Formula  Symmetry  Method  Result  measured
Sn6Si3Ge  R3m  DFT (r2SCAN)  density 4.970 g/cm³; mean distance to the nearest neighbour 2.590 Å; lattice constant a 4.348 Å; lattice constant c 53.22 Å; mean distance from Ge to its 4 nearest neighbours 2.593 Å; mean distance from Si to its 4 nearest neighbours 2.615 Å  -
InGaB$_{3}$Sb$_{5}$  Cm  DFT (r2SCAN)  density 5.993 g/cm³; mean distance to the nearest neighbour 2.372 Å; lattice constant a 21.24 Å; lattice constant b 3.963 Å; lattice constant c 5.634 Å; β of the conventional cell 105.3 °  -
Y$_{6}$Ni$_{2}$LiCu$_{3}$Al$_{6}$  P$\bar{6}$  DFT-PBEsol  density 5.021 g/cm³; mean distance to the nearest neighbour 2.693 Å; lattice constant a 6.932 Å; lattice constant c 8.027 Å; mean distance from Cu to its 9 nearest neighbours 2.833 Å; mean distance from Li to its 9 nearest neighbours 2.901 Å  -
Rb$_{4}$ZnP$_{2}$  R$\bar{3}$m  DFT-PBEsol  density 2.997 g/cm³; mean distance to the nearest neighbour 2.894 Å; lattice constant a 5.821 Å; lattice constant c 26.57 Å; mean distance from Rb to its 9 nearest neighbours 3.714 Å  -
La$_{3}$MoW$_{2}$N$_{6}$  C2/m  DFT (r2SCAN)  density 9.248 g/cm³; mean distance to the nearest neighbour 2.174 Å; lattice constant a 9.098 Å; lattice constant b 5.710 Å; lattice constant c 6.718 Å; β of the conventional cell 97.11 °  -
BaCuCrTeS$_{2}$  P2$_{1}$/m  DFT (r2SCAN)  density 5.213 g/cm³; mean distance to the nearest neighbour 2.554 Å; lattice constant a 8.688 Å; lattice constant b 3.940 Å; lattice constant c 8.709 Å; β of the conventional cell 108.2 °  -
Sc2NiPtSe7  Imma  DFT (r2SCAN)  density 6.324 g/cm³; mean distance to the nearest neighbour 2.486 Å; lattice constant a 8.659 Å; lattice constant b 8.808 Å; lattice constant c 12.35 Å; mean distance from Ni to its 6 nearest neighbours 2.404 Å  -
ordered BaS$_{0.8}$Te$_{0.2}$  Immm  hybrid DFT (HSE06)  density 4.474 g/cm³; mean distance to the nearest neighbour 3.201 Å; lattice constant a 4.598 Å; lattice constant b 6.580 Å; lattice constant c 23.12 Å; mean distance from S to its 6 nearest neighbours 3.244 Å  -
Rh8InGaAl6  I4/mmm, tetragonal  DFT (r2SCAN)  density 8.866 g/cm³; mean distance to the nearest neighbour 2.586 Å; lattice constant a 6.028 Å; lattice constant c 12.06 Å; mean distance from Ga to its 8 nearest neighbours 2.593 Å; mean distance from In to its 8 nearest neighbours 2.668 Å  -
Pb$_{2}$Ge$_{5}$Se$_{5}$Te$_{2}$  Imm2  DFT (r2SCAN)  density 6.295 g/cm³; mean distance to the nearest neighbour 2.734 Å; lattice constant a 4.056 Å; lattice constant b 5.930 Å; lattice constant c 31.32 Å; mean distance from Pb to its 4 nearest neighbours 2.947 Å  -
LaSm$_{3}$N$_{4}$  Pm$\bar{3}$m  DFT-PBEsol  density 8.329 g/cm³; mean distance to the nearest neighbour 2.525 Å; lattice constant a 5.050 Å; mean distance from Sm to its 6 nearest neighbours 2.525 Å; mean distance from La to its 6 nearest neighbours 2.525 Å  -
IrSn$_{3}$Pb  Aem2  DFT (r2SCAN)  density 10.36 g/cm³; mean distance to the nearest neighbour 2.783 Å; lattice constant a 5.797 Å; lattice constant b 9.216 Å; lattice constant c 9.062 Å; mean distance from Sn to its 2 nearest neighbours 2.762 Å  -
TaVO$_{5}$  P$\bar{1}$  DFT (r2SCAN)  density 6.677 g/cm³; mean distance to the nearest neighbour 1.799 Å; lattice constant a 4.768 Å; lattice constant b 5.410 Å; lattice constant c 6.557 Å; mean distance from Ta to its 6 nearest neighbours 2.004 Å  -
Al$_{2}$ScCd  I4/mmm  DFT (r2SCAN)  density 4.707 g/cm³; mean distance to the nearest neighbour 2.907 Å; lattice constant a 4.198 Å; lattice constant c 16.93 Å; mean distance from Al to its 14 nearest neighbours 3.126 Å  -
V$_{4}$W$_{4}$Sn  Imm2  DFT (r2SCAN)  density 12.74 g/cm³; mean distance to the nearest neighbour 2.611 Å; lattice constant a 3.145 Å; lattice constant b 9.333 Å; lattice constant c 9.393 Å; mean distance from V to its 2 nearest neighbours 2.594 Å  -
Al$_{2}$Ga$_{3}$N$_{3}$As$_{2}$  C2  hybrid DFT (HSE06)  density 5.158 g/cm³; mean distance to the nearest neighbour 2.043 Å; lattice constant a 10.79 Å; lattice constant b 4.907 Å; lattice constant c 7.713 Å; β of the conventional cell 134.2 °  -
Al$_{6}$N$_{5}$As  P31m  DFT (r2SCAN)  density 3.573 g/cm³; mean distance to the nearest neighbour 1.936 Å; lattice constant a 5.634 Å; lattice constant c 5.188 Å; mean distance from Al to its 3 nearest neighbours 1.919 Å  -
Zr$_{6}$AlGaSe$_{2}$  Amm2  DFT (r2SCAN)  density 6.241 g/cm³; mean distance to the nearest neighbour 2.656 Å; lattice constant a 9.518 Å; lattice constant b 3.504 Å; lattice constant c 12.79 Å; mean distance from Al to its 10 nearest neighbours 3.044 Å  -
Ti$_{8}$In$_{2}$N$_{4}$SeS  Imm2  DFT (r2SCAN)  density 5.977 g/cm³; mean distance to the nearest neighbour 2.265 Å; lattice constant a 3.159 Å; lattice constant b 25.05 Å; lattice constant c 5.475 Å; mean distance from S to its 6 nearest neighbours 2.521 Å  -
Ti$_{3}$VMo$_{4}$Pd$_{4}$  I4mm  DFT (r2SCAN)  density 9.110 g/cm³; mean distance to the nearest neighbour 2.620 Å; lattice constant a 4.457 Å; lattice constant c 18.42 Å; mean distance from V to its 14 nearest neighbours 2.867 Å; mean distance from Ti to its 14 nearest neighbours 2.885 Å  -
MgAg$_{2}$SnSe$_{4}$  I$\bar{4}$2m  hybrid DFT (HSE06)  density 5.078 g/cm³; mean distance to the nearest neighbour 2.584 Å; lattice constant a 5.943 Å; lattice constant c 12.49 Å; mean distance from Se to its 4 nearest neighbours 2.619 Å  -
CaMg$_{2}$V$_{2}$O$_{8}$  R3m  hybrid DFT (HSE06)  density 3.424 g/cm³; mean distance to the nearest neighbour 1.783 Å; lattice constant a 5.601 Å; lattice constant c 17.06 Å; mean distance from Ca to its 4 nearest neighbours 2.189 Å; mean distance from Mg to its 4 nearest neighbours 2.146 Å  -
Ba2Ag2Al2GaSn3  C2  DFT (r2SCAN)  density 6.183 g/cm³; mean distance to the nearest neighbour 2.880 Å; lattice constant a 6.705 Å; lattice constant b 11.58 Å; lattice constant c 6.713 Å; β of the conventional cell 90.95 °  -
ZrTi2TaN  P4/mmm  DFT (r2SCAN)  density 8.115 g/cm³; mean distance to the nearest neighbour 2.287 Å; mean distance from Ti to its 2 nearest neighbours 2.077 Å; mean distance from Zr to its 2 nearest neighbours 2.264 Å  -
GeS2  P21/c  r²SCAN+D3(BJ)  density 3.121 g/cm³; mean distance to the nearest neighbour 2.221 Å; lattice constant a 6.124 Å; lattice constant b 8.130 Å; lattice constant c 5.978 Å; β of the conventional cell 102.0 °  GeS2 (orthorhombic, Fdd2): density = 3.01 g/cm³ (298 K)
Al$_{2}$Sn$_{4}$O$_{11}$  P$\bar{1}$  r²SCAN+D3(BJ)  density 5.565 g/cm³; mean distance to the nearest neighbour 1.929 Å; lattice constant a 5.259 Å; lattice constant b 5.261 Å; lattice constant c 7.988 Å; mean distance from Sn to its 4 nearest neighbours 2.034 Å  -
ordered KI$_{0.25}$Cl$_{0.75}$  Pm$\bar{3}$m  DFT-PBEsol  density 2.355 g/cm³; mean distance to the nearest neighbour 3.250 Å; lattice constant a 6.501 Å; mean distance from Cl to its 6 nearest neighbours 3.250 Å; mean distance from I to its 6 nearest neighbours 3.250 Å  -
La$_{3}$YNi$_{4}$O$_{10}$  Pm  hybrid DFT (HSE06)  density 6.554 g/cm³; mean distance to the nearest neighbour 2.023 Å; lattice constant a 6.487 Å; lattice constant b 5.349 Å; lattice constant c 6.575 Å; β of the conventional cell 91.27 °  -
Ca4CdAg3  Im-3m  DFT (r2SCAN)  density 4.810 g/cm³; mean distance to the nearest neighbour 3.221 Å; lattice constant a 7.439 Å; mean distance from Ag to its 8 nearest neighbours 3.221 Å; mean distance from Cd to its 8 nearest neighbours 3.221 Å  -
SnGe$_{3}$CSi$_{7}$  Cm  DFT-PBEsol  density 3.836 g/cm³; mean distance to the nearest neighbour 2.239 Å; lattice constant a 14.18 Å; lattice constant b 3.787 Å; lattice constant c 9.173 Å; β of the conventional cell 106.5 °  -
Sc2Sb2SeS5  Pm  HSE06+D3  density 3.964 g/cm³; mean distance to the nearest neighbour 2.549 Å; lattice constant a 6.838 Å; lattice constant b 3.755 Å; lattice constant c 9.344 Å; β of the conventional cell 90.65 °  -
MnFe$_{5}$CoGe  Pm  DFT (r2SCAN)  density 8.087 g/cm³; mean distance to the nearest neighbour 2.447 Å; lattice constant a 7.051 Å; lattice constant b 4.059 Å; lattice constant c 7.089 Å; β of the conventional cell 109.5 °  -